Computed values

clean (110) surface of molybdenum, O atom (bonded to W, and to 3 Mo of the surface) of intact adsorbed WOCl4, 0.89 nm⁻² coverage by r2SCAN ΔSCF on r2SCAN+rVV10 geometries (remark: its lab check passed, but had no case like this; partly dissociated, with a bond stretched by over 18%; at best metastable, as a reacted form is lower) -> O 1s BE (vs. E_F, one-point calibration to experiment) 530.78 eV
zinc-blende GaAs (space group F-43m), copper-sulfur pair (Cu_Ga–S_As), charge -1, atom: S with 1 Cu at 2.35 Å and 3 Ga at 2.42 Å, part of the defect by HSE06 ΔSCF on r2SCAN geometries (remark: such values missed their lab check, which had only other elements; one k-point can split like atoms by about 0.3 eV) -> S 2p binding energy minus that of sulfur substituting for arsenic in charge state +1 -0.66 eV
low-k OSG Si-O scission by HF with HCl (aqueous, cluster model Si(CH3)(OH)2-OSi(OH)3), 3 more waters included explicitly, 1 mol dm⁻³ etchant with its components already associated, proceeds associatively by LC-ωPBE-D3(BJ)/SMD//B3LYP-D4 (remark: this method missed its lab check; the change with temperature is unreliable) -> log10 of the reaction rate per bond in 1/s from the Eyring equation at 80 °C with the preassociated etchant complex at 1 M 4.0
In-Zn-O in the amorphous phase (In:Zn at. ratio 1:5), O atom (bonded to 4 Zn; 2.96 Å from the defect) at an O vacancy holding two H (charge +2; as one H on metal and a hydroxyl; the missing O was bonded to 4 Zn; nearest metals Zn at 1.7 Å, Zn at 2.0 Å, Zn at 2.2 Å, Zn at 2.6 Å and In at 3.1 Å) by HSE06 on r2SCAN geometries (remark: such values missed their lab check; a learned potential made the glass; includes a lasting rearrangement of the glass) -> ¹⁷O C_Q -1.44 MHz
solid La(C9H15O2)3(bipy) (C9H15O2 has SMILES CC(C)C(=O)C=C([O-])C(C)C), molecular crystal, space group P-1, Z = 4 in the primitive cell, hypothetical structure based on the Er analogue by rev-vdW-DF2 (remark: this method missed its lab check on differences between like compounds; this functional's sublimation energies depend on the pseudopotentials) -> ΔE_sub (static, no vibrations) 197.9 kJ mol⁻¹, estimated sublimation enthalpy ΔH_sub at 298 K (static ΔE_sub − 2RT) 193.0 kJ mol⁻¹, negative of the intermolecular lattice energy 216.5 kJ mol⁻¹, energy change on relaxing an isolated molecule from its crystal geometry -18.6 kJ mol⁻¹
4H-SiC, scandium-fluorine pair (Sc_Si–F_i), 4H polytype, charge +1, spin 1/2, on the quasi-cubic site of Si, about Cs symmetry, nucleus: Si with 4 C at 1.86 to 1.89 Å, 4.47 Å from the atom with the most spin, mean of 2 alike by DD-PBE0 on HSE06 geometries (remark: rough, as it's sensitive to the k-mesh; the isotropic part lacks core polarization) -> ²⁹Si isotropic hyperfine coupling constant -1.76 MHz, anisotropic ²⁹Si hyperfine constant b (A∥ = a + 2b) -2.55 MHz
CH2CHCH(CH2)O adsorbed on Ir(100) by optB88-vdW//rev-vdW-DF2 (remark: the same calculation in rev-vdW-DF2 missed its lab check) -> formation energy taking CH4(g), H2O(g) and H2(g) as reference states 2.60 eV
gallium interstitial in amorphous WO3, charge state q = +3, arithmetic mean over cells by r2SCAN+rVV10 on r2SCAN geometries (remark: not checked against measurements; a learned potential made the glass; a saddle is unconfirmed; a lower path may be missing) -> ΔE‡ for 10 Å migration from the lowest-energy site 2.59 eV
Si2Cl6* dissociation to 2 SiCl3* on NiSi(111) (mixed Ni/Si termination) with a CH2CHCH2 coverage of 1.7 nm⁻², supercell area of 1.16 nm² by harmonic transition-state theory on RPBE//rev-vdW-DF2 (remark: the layer rearranges into a higher form than its reference, and a lower one may exist; DFT didn't follow the whole path; may be too fast, as any rise to the separated fragments isn't counted) -> common logarithm of the reaction probability per surface collision from the gas phase at 300 °C, layer blocking not included -28.1
(0001) LaF3 surface, ligand transfer F* + SiHCl(CH3)2 → H* + SiFCl(CH3)2, which hands H to a top La atom (originally bonded to 9 F), 1.33 nm² supercell by HSE06-D3(BJ)//r2SCAN+rVV10 (remark: r2SCAN+rVV10 missed its lab check on barriers; a higher saddle may lie on the way; a lower path may exist; the barrier may be largely the molecule's release from another site; the saddle covers only a later part of the step; the saddle covers only part of the step) -> barrier for the reverse step, starting from the adsorbed products 0.16 eV
niobium arsenide NbAs (space group I41md), freestanding 2.95 nm (001) film, 20-atomic-layer slab with different top and bottom surfaces, top terminated by Nb, at 300 K, in-plane transport along the better-conducting <100> direction, site-projected within atomic spheres by r2SCAN meta-GGA (remark: magnetic here, unlike the bulk, perhaps spuriously) -> fraction of the ballistic conductance carried by layer 13 from the top (Nb) 4.6 %, fraction of the ballistic conductance carried by layer 14 from the top (As) 1.3 %, fraction of the ballistic conductance carried by layer 15 from the top (Nb) 8.2 %, fraction of the ballistic conductance carried by layer 16 from the top (As) 1.1 %, fraction of the ballistic conductance carried by layer 17 from the top (Nb) 7.4 %, fraction of the ballistic conductance carried by layer 18 from the top (As) 1.7 %
MgAl2O4 spinel (space group Fd-3m), Ru on Al's site by DD-RSH-CAM (remark: a further charge may be stable) -> q_max (stable charge states) 2 e, lowest stable net charge -2 e
amorphous SiO2 surface carrying 4.1 × 10¹⁴ OH/cm², band of the C-C stretch of CH bonded to two C and Ru (the lower in wavenumber of 2 such; one mode per cell) at the reacting site before the step O-H* + O-Ru(C5H5)* → (O)2Ru* + CpH (earlier: RuCp2 binds at O-H and loses Cp as CpH), 1.5 nm² surface cell by DFT (PBEsol) (remark: one small patch, and a learned potential made the glass) -> mean internuclear distance r of the bonds taking part in the stretch 1.439 angstrom
hydroxylated α-Al2O3(0001), with 15.3 bridging OH per nm², Si atom (in SiH; bonded to H, and to 3 O of the surface) of the adsorbed product of the step O-H* + (O)2SiHCl* → (O)3SiH* + HCl (earlier: SiHCl3 binds at O-H and loses Cl as HCl, then the grafted group loses Cl as HCl to another O-H), coverage 0.73 per nm² by r2SCAN on r2SCAN+rVV10 geometries (remark: the product may have lower forms) -> Bader atomic charge q(Si) in the electronic ground state 3.07 e, q_Bader(Si) with the core hole (hole charge included) 2.97 e, Bader electron gain ΔN of the adsorbate in response to core ionization (overestimates the transferred charge) 0.62
surface reaction SiHCl3(ads) → SiHCl2(ads) + Cl(ads) on Co/Si-terminated CoSi(100) initially covered with PF3 at 4.3 per nm², supercell area of 1.17 nm² by optB88-vdW//rev-vdW-DF2 (remark: not checked against measurements; an adsorbed state may be short-lived) -> reaction energy E_rxn, non-interacting separate adsorbates -0.38 eV
adsorbed Ga monomer on Si(100)-(2×1) with one H at each end of every surface dimer by rev-vdW-DF2 (remark: the same calculation in r2SCAN+rVV10 missed its lab check on metal adatoms) -> E_ads (vs. isolated atom, negative = bound) -1.133 eV
ZrSiO4 (space group I41/amd), P on Si's site next to a vacancy of Zr, charge 0, spin 1/2, about C1 symmetry, nucleus: Si with 4 O at 1.63 Å, 3.46 Å from the atom with the most spin by HSE06 hybrid DFT (remark: this charge is never the stable one; the isotropic part lacks core polarization) -> smallest-magnitude principal value of the ²⁹Si hyperfine tensor 0.31 MHz, ²⁹Si hyperfine parameter A_2 (principal values ordered by magnitude) 1.43 MHz, ²⁹Si HF tensor principal value A_ii (largest in magnitude) 1.50 MHz
monoclinic HfO2(001) on amorphous SiO2, O vacancy (charge -2; 3.4 Å into the monoclinic HfO2 from the interface; nearest its centre are Hf at 1.8 Å, Hf at 2.0 Å and Hf at 2.1 Å) in a stack by PBEsol on HSE06 geometries (remark: atoms' shifts narrowly missed their lab check; one small model of the interface) -> initial-state O 1s binding energy shift due to the defect, for a single atom 2.8 Å from the defect centre -0.28 eV, defect-induced O 1s BE shift without final-state effects (mean of 3 atoms 2.9 Å from the defect center) -0.31 eV, initial-state Hf 4f binding energy shift due to the defect, for a single atom 3.1 Å from the defect centre -0.39 eV, initial-state O 1s binding energy shift due to the defect, for a single atom 3.1 Å from the defect centre -0.37 eV, initial-state O 1s binding energy shift due to the defect, for a single atom 3.2 Å from the defect centre -0.41 eV, initial-state O 1s binding energy shift due to the defect, for a single atom 3.4 Å from the defect centre 0.01 eV
interstitial H near the interface of pseudomorphic Si on Si0.75Ge0.25(001), 4.1 Å deep in Si0.75Ge0.25 from interface 1, bonded to 2 Si in the +1 charge state and to 1 Si in the -1 state by HSE06 hybrid DFT (remark: one site in one model) -> total spin magnetisation in charge state +1 0.00 μ_B, shortest bond distance from the H atom, to a neighbouring Si, charge state +1 1.595 angstrom, intrinsic atomic orbital charge, H atom, q = +1 -0.14 e
2H-stacked WS2 (P63/mmc) in which manganese substitutes for 4.17% of the tungsten atoms (impurity density 7.7×10²⁰ cm⁻³), bulk van der Waals crystal, ordered neutral dopants, lattice fixed at undoped-host r2SCAN+rVV10 values, mm2 (C2v) site, without spin-orbit coupling by r2SCAN on r2SCAN+rVV10 geometries (remark: not checked against measurements; another form is close in energy, and other methods may prefer it; the valence band edge is ill-defined) -> theoretical mean energy of the second-lowest majority-spin impurity band in the gap above the valence band edge 0.74 eV, theoretical bottom of the second-lowest majority-spin impurity band in the gap above the valence band edge 0.47 eV, theoretical top of the second-lowest majority-spin impurity band in the band gap, measured from the valence-band maximum 1.04 eV, occupation of the second-lowest majority-spin in-gap impurity band 0.0 %, Mn site projection of the second-lowest spin-majority in-gap defect band 37 %, percentage of the second-lowest-energy majority-spin dopant-induced gap band residing on atoms next to manganese 25 %
third TS in the Si-Ge bond-breaking reaction between OH⁻(aq) and the SiGe model cluster SiH2(GeH3)-GeH3, 6 further explicit waters, etchant at 1 mol/L, associative path; at this point: H transfer by ωB97M-V/SMD//B3LYP-D4 -> intrinsic atomic orbital partial charge on the central silicon atom 0.89 e, intrinsic atomic orbital (IAO) charge of the departing germanium -0.07 e
Ga-Zn-O in the amorphous phase (Ga:Zn at. ratio 5:1), Zn atom (bonded to 4 O; to 3 O without the defect; 2.44 Å from the defect) at an O vacancy holding two H (charge +2; as one H on metal and a hydroxyl; the missing O was bonded to 3 Ga; nearest metals Ga at 1.8 Å, Ga at 1.8 Å, Ga at 2.5 Å, Ga at 3.3 Å and Ga at 3.4 Å) by HSE06 on r2SCAN geometries (remark: such values missed their lab check; a learned potential made the glass) -> zinc-67 quadrupolar coupling C_Q 30.8 MHz
amorphous In-Zn oxide (In:Zn = 1:2), O atom (bonded to 2 In and 2 Zn; 2.82 Å from the defect) at interstitial H (charge -1; as H on metal; nearest metals Zn at 1.6 Å, In at 1.8 Å, Zn at 2.3 Å, Zn at 3.3 Å and In at 3.4 Å) by r2SCAN meta-GGA (remark: such values missed their lab check; a learned potential made the glass; usually not the lowest form at this charge) -> ¹⁷O C_Q 1.87 MHz, quadrupolar asymmetry 0.41
SiHI2 surface species on the silicon termination of C54-TiSi2(111) with N(CH3)2 preadsorbed at an areal density of 3.7 nm⁻², supercell area of 1.36 nm² by rev-vdW-DF2 (remark: this method missed its lab check on clean surfaces; the layer rearranges into a higher form than its reference, and a lower one may exist) -> formation energy taking HI(g), SiH4(g) and H2(g) as reference states -1.86 eV, adsorption energy relative to that on the clean surface (positive = destabilized) 0.62 eV
h-BN (space group P63/mmc), silicon-vacancy pair (Si_B–V_N), at the measured lattice, charge +1, spin 1/2, about C2 symmetry, nucleus: B with 2 N at 1.41 to 1.42 Å, with the most spin, mean of 2 alike by DD-PBE0 on HSE06 geometries (remark: the sign means little, as η is near 1) -> nuclear quadrupole coupling constant of ¹¹B 3.36 MHz
Ga/V co-doped tetragonal ZrO2 (P42/nmc) with 3.12% Ga and 3.12% V on the cation sites, fully relaxed, single Zr30GaVO64 SQS by r2SCAN+rVV10 -> cell volume per cation 33.49 Å^3
niobium silicide NbSi2 (space group P6222), beryllium on the silicon site (Be_Si), element-rich limits at μ_i = μ_i(pure element) or where a vacancy formation energy reaches zero, other compounds neglected by optB86b-vdW on r2SCAN geometries (remark: not checked against measurements) -> defect formation energy of dissolved Be, Nb-rich chemical potentials, bulk Be reference -0.03 eV, defect formation energy of dissolved Be, Si-rich chemical potentials, bulk Be reference 0.77 eV
clean AlN(10-10), reaction B(C2H5)3(g) → B(C2H5)2* + C2H5* (dissociative adsorption; B(C2H5)2 goes to the N atom and C2H5 to the Al atom) at two top atoms that face each other across a trough (bare Al and bare N), 1.23 nm² cell by r2SCAN+rVV10 -> ZPVE correction to ΔE‡ referenced to the adsorbed reactants -0.04 eV, zero-point energy correction to the transition-state energy relative to the separated reactants -0.07 eV, zero-point energy correction to the adsorption energy before reaction -0.03 eV, zero-point correction to the reaction energy from the separated reactants to the product -0.05 eV
O interstitial near the amorphous Al2O3/amorphous InGaZn4O7 interface, 4.3 Å into the amorphous InGaZn4O7 from interface 1, bonded to 1 Ga + 1 In + 2 Zn at charge 0, bonded to 2 Al + 1 In + 1 Zn at charge -2, Fermi level at the VBM of amorphous InGaZn4O7, against O2 molecules by r2SCAN meta-GGA (remark: one site in one model; includes a wider rearrangement of the stack; not converged with the cell's size; its depth differs with its charge; not checked against measurements) -> formation energy (q = -2) 2.16 eV
clean (110) surface of tantalum, O atom (in CH2O; bonded to C, and to 2 Ta of the surface) of the adsorbed product of the step OMe* → H2C=O* + H* (earlier: OMe is adsorbed alone), 0.81 nm⁻² coverage by PBEsol ΔSCF on r2SCAN+rVV10 geometries (remark: the product may have lower forms) -> O 1s BE (vs. E_F, one-point calibration to experiment) 531.69 eV
H transfer to the surface (SiH2I2* → SiHI2* + H*) on the Si-terminated (112) slab of tetragonal WSi2 with a preadsorbed I layer of 5.6 atoms nm⁻², supercell area of 1.24 nm² by rev-vdW-DF2 (remark: this method missed its lab check on clean surfaces' barriers; the layer has a lower arrangement that the search missed; the barrier may be too high, as the path starts above the reactants' lowest state; the surface itself rearranges; the layer rearranges into a higher form than its reference, and a lower one may exist; may include a further rebuilding of the surface; a lower path, on which other bonds change too, may exist; it binds differently on the clean surface) -> transition-state energy relative to that on the clean surface, both referenced to the gas phase 2.27 eV
gas-phase dissociative electron attachment e⁻ + MgCp(iPr) → MgCp + iPr⁻ by r2SCAN-D4//ωB97X-D3(BJ) (remark: not checked against measurements) -> minimum energy thermochemically required for the reaction at 0 K 2.30 eV